formula & symmetry & system & functional & remark & magnetic moment per atom [Bohr magnetons per atom] \\
\hline
MnZnO3 & R32 & -1.5% biaxial strain in the (0001) plane & DFT-PBEsol & - & 0.00 \\
FeSbS₂Se₂ & P6̄m2, No. 187 & - & LAK & not the ground state & 0.53 \\